Computed values

Task: estimate the r2SCAN+rVV10 result for the removal of one surface atom as SiF4(g) on F-adsorbed Si(100) (θ = 6.8 F/nm², clean starting surface: p(2×2), buckled dimers) (A = 1.18 nm² per surface cell) (remark: not checked against measurements; an upper bound).
Answer: ΔE_rem (minimum over sites found, any ligands supplied by the surface) 4.25 eV

Q: What does RPBE//r2SCAN+rVV10 give for the removal of one surface atom as SnF4(g) on fluorinated rutile SnO2(110) slab (initially 4.7 terminal F nm⁻² and 4.7 μ-F nm⁻²) with 4.7 O nm⁻² exchanged for 2 F each (A = 1.29 nm² per surface cell) (remark: not checked against measurements; a rebuilt layer, which a real surface needn't reach; an upper bound; sensitive to the slab's thickness)?
A: The ΔE_rem (minimum over sites found, any ligands supplied by the surface) is -0.21 eV.

Q: What does RPBE//r2SCAN+rVV10 give for the removal of one surface atom as SiH(g) on H/Si0.5Ge0.5(100)-(2×1) (one H per dimer atom) + 0.8 O(ads) per nm² (A = 1.23 nm² per surface cell) (remark: not checked against measurements; a rebuilt layer, which a real surface needn't reach; an upper bound; one random arrangement of the alloy)?
A: The ΔE_rem (minimum over sites found, any ligands supplied by the surface) is 4.66 eV.

Q: What does r2SCAN+rVV10 give for the removal of one surface atom as H2S(g) on H-adsorbed monolayer MoS2 at a coverage of 8.6 H nm⁻² (A = 1.40 nm² per surface cell) (remark: not checked against measurements; a rebuilt layer, which a real surface needn't reach; an upper bound)?
A: The ΔE_rem (minimum over sites found, any ligands supplied by the surface) is -0.40 eV.

Task: estimate the RPBE//r2SCAN+rVV10 result for the removal of one surface atom as Cu(g) on initially bare Cu(111), after adsorbing 13.7 N per nm² (0.66 nm² cell) (remark: not checked against measurements; a rebuilt layer, which a real surface needn't reach; an upper bound).
Answer: ΔE_rem (minimum over sites found, any ligands supplied by the surface) 2.78 eV

Q: What does RPBE//r2SCAN+rVV10 give for the removal of one surface atom as Al(g) on clean Al(100) surface after uptake of 25.1 O atoms/nm² (A = 1.27 nm² per surface cell) (remark: not checked against measurements; a rebuilt layer, which a real surface needn't reach; an upper bound)?
A: The ΔE_rem (minimum over sites found, any ligands supplied by the surface) is 3.93 eV.

Q: What does HSE06//r2SCAN+rVV10 give for the removal of one surface atom as TiBr4(g) on rutile TiO2 with 5.2 substitutions per nm² (2 Br for one O) on its originally clean (110) facet (A = 1.15 nm² per surface cell) (remark: not checked against measurements; a rebuilt layer, which a real surface needn't reach; an upper bound; sensitive to the slab's thickness)?
A: The ΔE_rem (minimum over sites found, any ligands supplied by the surface) is 0.41 eV.

Task: estimate the HSE06//r2SCAN+rVV10 result for the removal of one surface atom as SiF4(g) on HF-adsorbed α-cristobalite SiO2(101) (4.9 molecules/nm² on a surface already bearing 4.9 F/nm²) (A = 1.63 nm² per surface cell) (remark: not checked against measurements; a rebuilt layer, which a real surface needn't reach; an upper bound).
Answer: ΔE_rem (minimum over sites found, any ligands supplied by the surface) 1.93 eV

Task: estimate the rev-vdW-DF2//r2SCAN+rVV10 result for the removal of one surface atom as AlF3(g) on F-bearing a-Al2O3 + 0.9 HF(ads)/nm² in a rearranged geometry (A = 1.11 nm² per surface cell) (remark: not checked against measurements; a rebuilt layer, which a real surface needn't reach; an upper bound; one patch of a glass that a learned potential made).
Answer: ΔE_rem (minimum over sites found, any ligands supplied by the surface) 3.83 eV

Q: What does RPBE//r2SCAN+rVV10 give for the removal of one surface atom as PtCl(g) on clean Pt(110) surface after uptake of 9.2 Cl atoms/nm² (A = 0.87 nm² per surface cell) (remark: not checked against measurements; an upper bound)?
A: The ΔE_rem (minimum over sites found, any ligands supplied by the surface) is 3.22 eV.

Task: estimate the r2SCAN+rVV10 result for the removal of one surface atom as ZnF2(g) on initially bare wurtzite ZnO(10-10), after replacing 1.5 O per nm² by 2 F each (1.34 nm² cell) (remark: not checked against measurements; an upper bound).
Answer: ΔE_rem (minimum over sites found, any ligands supplied by the surface) 3.64 eV

Q: What does rev-vdW-DF2//r2SCAN+rVV10 give for the removal of one surface atom as Ni(g) on initially bare Ni(110), after adsorbing 2.9 H per nm² (0.68 nm² cell) (remark: not checked against measurements; an upper bound; its electronic state is in doubt)?
A: The ΔE_rem (minimum over sites found, any ligands supplied by the surface) is 5.28 eV.

Task: estimate the rev-vdW-DF2//r2SCAN+rVV10 result for the removal of one surface atom as AlCl3(g) on initially bare NiAl(110), after adsorbing 8.7 Cl per nm² (0.92 nm² cell) (remark: not checked against measurements; an upper bound).
Answer: ΔE_rem (minimum over sites found, any ligands supplied by the surface) 2.66 eV

Q: What does r2SCAN+rVV10 give for the removal of one surface atom as Ru(g) on initially bare RuAl(110), after adsorbing 8.0 Cl per nm² (1.00 nm² cell) (remark: not checked against measurements; an upper bound; r2SCAN+rVV10's magnetism here may be an artefact)?
A: The ΔE_rem (minimum over sites found, any ligands supplied by the surface) is 6.75 eV.

Task: estimate the HSE06//r2SCAN+rVV10 result for the removal of one surface atom as MgCl2(g) on clean (100) surface of MgO following HCl adsorption to a coverage of 2.8 molecules/nm² (A = 1.41 nm² per surface cell) (remark: not checked against measurements; a rebuilt layer, which a real surface needn't reach; an upper bound).
Answer: ΔE_rem (minimum over sites found, any ligands supplied by the surface) 2.18 eV

Q: What does RPBE//r2SCAN+rVV10 give for the removal of one surface atom as NO(g) on TiN(100) surface carrying 22.4 adsorbed oxygen atoms per nm², with no adsorbates beforehand (A = 0.71 nm² per surface cell) (remark: not checked against measurements; a rebuilt layer, which a real surface needn't reach; an upper bound; the slab may be too thin)?
A: The ΔE_rem (minimum over sites found, any ligands supplied by the surface) is 4.52 eV.